According to r²SCAN, magnesium zirconium oxide (Mg<sub>6</sub>ZrO<sub>8</sub>) (space group No. 225) has a cell volume per atom of 11 Å³/atom.